DFT results

Formula; Space group; Case; Method; Remark; Result
ε-Hf₃N₂; -; dilute V solute; DFT (r2SCAN); -; "dissolution energy of vanadium 0.72 eV; dissolution energy of vanadium at saturation 0.98 eV; V-induced volume change per dopant atom -5.3 Å^3"
(101̄0)-oriented La₅Ru₁₉P₁₂ surface; P6̄2m, No. 189; -; RPBE; -; RPBE adsorption energy of H -0.776 eV
Th3P4-type U₃Sb₄; -; -; r²SCAN+rVV10; -; "D_calc 10.22 g cm⁻³; energy relative to the most stable decomposition products 29 meV atom⁻¹; atomization energy per atom 4.76 eV/atom; N(E_F) 0.65 per eV per atom"
TaRu₅; P6̄2m, No. 189; -; DFT (r2SCAN); -; magnetic moment per atom 0.00 μB per atom
MgTiN₂; I4₁/amd, No. 141; -; hybrid DFT (HSE06); -; theoretical E_g 0.75 eV
Ag₂MgSiSe₄; Pc, No. 7; -; DFT (r2SCAN); -; formation energy per atom -0.63 eV/atom
MoSb₇As₂₄Te₄₈; Cm, No. 8; -; r²SCAN+rVV10; the magnetic order is undecided; magnetic moment per atom 0.04 μB per atom
Sr7W4O19; C2/m; (100) surface; band alignment in G0W0 (on r²SCAN's bands); "about 1.5 eV less on a face of like energy; the crystal distorts in a learned potential"; "ionisation potential of the most stable crystal face from one-shot GW 7.27 eV; G0W0 electron affinity 2.55 eV"
Mg3BN3; P4/mmm; Pd on B's site; the study of a defect (r²SCAN, against HSE06's band edges, with one trapped carrier's self-interaction removed); -; "ΔE_f of the defect at midgap under optimal growth conditions for its formation 3.48 eV; E_form (lowest-energy defect site, midgap E_F, growth conditions favouring the defect) 3.48 eV"
(101)-oriented SrSm₂FeS₅ surface; I4/mcm, No. 140; -; DFT (r2SCAN); -; surface energy σ 0.65 J/m2
Ti5Rh6Al; Immm; -; DFT (LDA); -; cell volume per atom 13.8 Å³ per atom
(0001)-oriented Au₂Ga₂Sn surface; P6₃/mmc, No. 194; -; DFT (r2SCAN); -; surface energy σ 0.82 J/m2
TaSe4; P4/mcc; -; DFT (r2SCAN); -; "shear modulus 39 GPa; modulus of elasticity 94 GPa"
RbHfTiN₃; Cmcm, No. 63; -; DFT (r2SCAN); -; formation energy per atom -1.44 eV/atom
Ga₅P₃Te₃; Pmm2, No. 25; -; r²SCAN+rVV10; -; cell volume per atom 24.5 Å³ per atom
KCu₂NbSe₄; Ama2, No. 40; -; DFT (r2SCAN); -; formation energy per atom -0.87 eV/atom